Calculated properties

Mg2GeO4 [Fd-3m], +3.6% uniaxial strain along [001], other dimensions held by r2SCAN => energy relative to the unstrained cell 10.63 meV/atom, uniaxial stress, positive in tension 9.649 GPa
monoclinic Cd4 Ge1 O8 Sn1 [C2/m], ε$_{biax}$ = +0.5% in the (010) plane by r2SCAN => energy relative to the unstrained cell 0.425 meV/atom, mean in-plane stress, positive in tension 1.025 GPa
rhombohedral Li1 Nb1 O6 Sc2 [R3], ε$_{biax}$ = +3% in the (0001) plane by r2SCAN => energy relative to the unstrained cell 19.93 meV/atom, mean in-plane stress, positive in tension 8.913 GPa
monoclinic Cu2GeS3 [Cc], +0.75% biaxial strain in the (001) plane by r2SCAN => energy relative to the unstrained cell 1.076 meV/atom, mean in-plane stress, positive in tension 1.248 GPa
BeMg3SeTeS2 [Cm], -0.8% uniaxial strain along [010] by PBEsol => energy relative to the unstrained cell 0.261 meV/atom, uniaxial stress, positive in tension -0.448 GPa
orthorhombic Bi2 O1 S2 [Ibam], sheared by +1.5% between the [100] and [001] axes by r2SCAN+D3(BJ) => energy relative to the unstrained cell 0.157 meV/atom, shear stress 0.184 GPa
cassiterite (SnO$_{2}$), ε$_{biax}$ = +2.4% in the (110) plane by PBEsol => energy relative to the unstrained cell 20.73 meV/atom, mean in-plane stress, positive in tension 10.78 GPa
monoclinic ordered Sn$_{0.125}$Ge$_{0.125}$Si$_{0.75}$ [Pm], sheared by +0.75% between the [100] and [001] axes by r2SCAN+SOC => energy relative to the unstrained cell 0.178 meV/atom, shear stress 0.345 GPa
half-Heusler TiPtGe, ε$_{biax}$ = -1.6% in the (001) plane by PET-OMat-S (machine-learned potential) => energy relative to the unstrained cell 4.862 meV/atom, mean in-plane stress, positive in tension -2.736 GPa
orthorhombic As1 In5 N1 P3 [Imm2], uniaxial strain ∥ [100]: -3% by r2SCAN+D3(BJ) => energy relative to the unstrained cell 6.724 meV/atom, uniaxial stress, positive in tension -3.062 GPa
YAlO3 [Pnma], -2.4% biaxial strain in the (001) plane, other dimensions held by r2SCAN => energy relative to the unstrained cell 18.34 meV/atom, mean in-plane stress, positive in tension -12.65 GPa
zinc blende BeS [F$\bar{4}$3m], ε$_{biax}$ = -1% in the (111) plane by PBEsol => energy relative to the unstrained cell 2.339 meV/atom, mean in-plane stress, positive in tension -2.420 GPa
CsCl-type PdAl, ε$_{biax}$ = +1.2% in the (001) plane by EAM (force field) => energy relative to the unstrained cell -3.916 meV/atom, mean in-plane stress, positive in tension -3.178 GPa
trigonal Cd1 Mg1 S1 Se1 [P3m1], ε$_{biax}$ = -1.5% in the (0001) plane by PBEsol+D3 => energy relative to the unstrained cell 2.895 meV/atom, mean in-plane stress, positive in tension -1.269 GPa
4H-ZnS, sheared by +2.25% between the [1$\bar{1}$00] and [11$\bar{2}$0] axes by optB88-vdW => energy relative to the unstrained cell 1.026 meV/atom, shear stress 0.707 GPa
ZnInAlS4 [I-4], +1.5% biaxial strain in the (100) plane by r2SCAN => energy relative to the unstrained cell 1.986 meV/atom, mean in-plane stress, positive in tension 0.915 GPa